the reaction Al(hfac)I* → Al(hfac)* + I* on Al/Cu-terminated η2-CuAl(001) (axes b < c < a) (hfac: hexafluoroacetylacetonate) was studied in rev-vdW-DF2 (remark: this method puts whole depositions too far uphill), where its reaction energy with each species adsorbed separately equals 0.32 eV.
Within PBEsol on HSE06 geometries, the P-F pair (PSi–FO) in zircon-type HfSiO4 (charge +1, spin 1/2, about Cs symmetry, nucleus: P with 3 O at 1.54 Å, part of the defect and with the most spin) (remark: this charge is never the stable one; the isotropic part lacks core polarization; in a test radical the isotropic part was over 25% off the all-electron value) is found to have an A_iso(³¹P) of 2330 MHz and an axial hyperfine parameter b of phosphorus-31 (with A∥ = a + 2b) of 152 MHz.
N2H4* → NH2NH* + H* on Mo(321) precovered with 2.7 CH2CHCH2/nm² (A = 1.11 nm²) was studied in rev-vdW-DF2 (remark: this method missed its lab check on clean surfaces' barriers; any barrier to entering the layer is left out), where its transition-state energy referenced to the vapour-phase reactant equals -0.95 eV.
Within HSE06-D3(BJ)//r2SCAN+rVV10, the ligand transfer F* + BFCl2 → Cl* + BF2Cl, which hands Cl to a top Li atom (originally bonded to 5 F) on LiF(100) (cell area 1.18 nm²) (remark: not checked against measurements) is found to have a ΔE_min of the bound states found relative to the separated reactants of -1.44 eV and an energy of the separated products relative to the most strongly bound state found of 0.95 eV.
Within G0W0@ωB97X-D3(BJ)//ωB97X-D3(BJ), gaseous tmeda (name: tetramethylethylenediamine) is found to have a vertical ionization energy from occupied level 1 (counted from the HOMO, degenerate levels as one) of 8.4 eV, a vertical ionization energy from occupied level 2 (counted from the HOMO, degenerate levels as one) of 8.5 eV, a vertical ionization energy from occupied level 3 (counted from the HOMO, degenerate levels as one) of 12.1 eV, a vertical ionization energy from occupied level 4 (counted from the HOMO, degenerate levels as one) of 12.7 eV, a vertical ionization energy from occupied level 5 (counted from the HOMO, degenerate levels as one) of 13.0 eV and a vertical ionization energy from occupied level 6 (counted from the HOMO, degenerate levels as one) of 13.7 eV.
Within r2SCAN ΔSCF, a Zn atom (with a share of the trapped electrons; neighbours O at 1.94 and 1.94 Å; nearest metal Ga at 2.47 Å; 1.29 Å from the defect) at an O vacancy (charge 0; the missing O was bonded to 1 Ga and 2 Zn; nearest metals Zn at 1.3 Å, Ga at 1.6 Å, Zn at 2.2 Å, Zn at 3.4 Å and Ga at 3.4 Å) in amorphous Ga-Zn-O with Ga:Zn = 1:2 (remark: not checked against measurements; a learned potential made the glass) is found to have a XPS chemical shift ΔE_b of the Zn 2p level relative to its mean in the defect-free film of 0.04 eV.
Within r2SCAN+rVV10//rev-vdW-DF2, the reaction Al(N(CH3)2)2(acac)* → Al(N(CH3)2)2* + acac* on Al/Cu-terminated θ-CuAl2(101) (acac: acetylacetonate) (remark: this method puts whole depositions too far uphill) is found to have a reaction energy with each species adsorbed separately of 0.56 eV.
An O atom (bonded to 2 In and 2 Zn; 3.66 Å from the defect) at an O vacancy holding one H (charge +1; as H on metal; the missing O was bonded to 1 In and 3 Zn; nearest metals Zn at 1.7 Å, Zn at 2.2 Å, In at 2.2 Å, Zn at 2.5 Å and Zn at 3.2 Å) in amorphous In-Zn-O with In:Zn = 1:3 was studied in r²SCAN (remark: not checked against measurements; a learned potential made the glass; without the cell's charged background, about 0.2 eV higher per unit of positive charge; with the core hole its sign may differ), where its initial-state O 1s binding energy relative to the average for oxygen in the defect-free film equals 0.45 eV and its ΔE_B(O 1s, initial state) with respect to the same site in the defect-free cell equals 0.14 eV.
Within DLPNO-CCSD(T)/CBS//B3LYP-D4 plus ωB97M-V/SMD solvation, the aqueous cleavage of the Si-Si bond of SiH(OSiH3)(SiH3)-SiH3 (a cluster model of silicon's native oxide) by acid hydrolysis with H3O⁺ (associative alternative to the lowest reaction path identified, at 1 M etchant with 3 more explicit waters) (remark: this method missed its lab check; probably too high, as the hydronium must stay beside the bond) is found to have a Gibbs free energy of activation ΔG‡ at 25 °C for the greatest climb from the reactants or any previously reached minimum of 187.1 kJ/mol.
A Ga atom (bonded to 5 O; 3.61 Å from the defect) at an O vacancy (charge 0; the missing O was bonded to 2 In and 1 Ga; nearest metals In at 1.8 Å, Ga at 1.8 Å, In at 2.5 Å, Ga at 3.6 Å and Ga at 3.6 Å) in amorphous In-Ga-O with In:Ga = 1:2 was studied in r²SCAN (remark: such values missed their lab check; a learned potential made the glass), where its nuclear quadrupole coupling constant C_Q of ⁷¹Ga equals 6.2 MHz and its η (EFG) equals 0.77.
An O atom (bonded to 2 In and 1 Ga; 3.55 Å from the defect) at an O vacancy with one H 4.0 Å away (charge -1; as H on metal; the missing O was bonded to 2 In and 2 Zn; the metals nearest to the vacant site are Ga at 1.6 Å, In at 1.6 Å, Zn at 2.1 Å, Ga at 3.2 Å and Zn at 3.4 Å) in amorphous In-Ga-Zn oxide (In:Ga:Zn = 3:1:1) was studied in HSE06 on r2SCAN geometries (remark: such values missed their lab check; a learned potential made the glass; it may ionize in a larger cell; metals trap two of the electrons, and in HSE06 such forms are almost never as stable as charge +1), where its ¹⁷O NMR quadrupolar coupling parameter C_Q equals 5.56 MHz.
Within LAK on r2SCAN geometries, hexagonal GaN (P63mc) with Ti substituting for 2.78% of the Ga atoms (1.2×10²¹ cm⁻³) (neutral-dopant supercell, cell held at the pristine r2SCAN lattice, mirror-only site symmetry, spin-orbit coupling omitted) (remark: not checked against measurements; another form is close in energy, and other methods may prefer it; dopant states pin the Fermi level, so the carrier count is an estimate) is found to have a first moment of the lowest majority-spin Ti d conduction-band level above the VBM of 3.03 eV, a bottom of the lowest-lying majority-spin titanium d band in the conduction band above the valence-band edge of 3.00 eV, a lowest majority-spin Ti d CB resonance, upper edge above E_v of 3.09 eV, an occupation of the lowest conduction-band Ti d level in the majority spin channel of 94 % and a share on Ti of the lowest majority-spin Ti d level in the conduction band of 84 %.
HF2⁻-mediated Ge–O bond cleavage in Ge(GeH3)3–OGeH3 in water, a cluster model of germanium's native oxide (extra explicit waters: 3, etchant: 1 M, mechanism: associative) was studied in PBE0-D3(BJ)/SMD//B3LYP-D4 (remark: this method missed its lab check; no saddle was found, so a constrained structure stands in for it), where its ΔG_TS1 relative to the sum of the isolated reactants (Ge–F bond making, T = 25 °C) equals 61.8 kJ/mol.
Within RPBE on rescaled r2SCAN geometries, an isolated 1.06 nm thick (01-12) slab of Pt2Al3 [P-3m1] (number of atomic layers: 15, T: 300 K, transport axis: [2-1-10]) (remark: not checked against measurements) is found to have a G_ball/W (ΔE_F = -0.2 eV) of 7.25 G₀/nm, a G_ball/W (ΔE_F = -0.1 eV) of 6.95 G₀/nm, a G_ball/W (ΔE_F = +0.1 eV) of 6.29 G₀/nm and a G_ball/W (ΔE_F = +0.2 eV) of 5.46 G₀/nm.
Within GGA-PBEsol, polar orthorhombic (Pca21) ZrO2 with La on 6.25% of the cation sites and Mo on 3.12% of the cation sites (stress-free, one quasi-random Zr29La2MoO64 cell, lowest unconstrained path found for polarization reversal in 32 formula units) (remark: not checked against measurements) is found to have a ferroelectric switching barrier of 12.4 meV per formula unit.
Within RPBE//r2SCAN+rVV10, the reaction O-WF5* + glycol → O-WF4(OCH2CH2OH)* + HF (co-reactant's ligand exchange; following O-H* + WF6 → O-WF5* + HF; the grafted W is bonded to one O of the surface) on α-cristobalite SiO2(101) with a single-silanol density of 4.9 nm⁻² (simulation cell of area 1.63 nm²) (remark: not checked against measurements) is found to have an initial-state adsorption energy ΔE_ads (negative if energetically favourable) of -0.43 eV, an overall reaction energy ΔE (isolated reactants → isolated products) of 0.00 eV, an overall reaction energy at the most favourable site found (isolated reactants → isolated products) of -0.08 eV, a ΔE (separated reactants → adsorbed products, before desorption) of -0.21 eV and a ΔE_des (gaseous product) of 0.21 eV.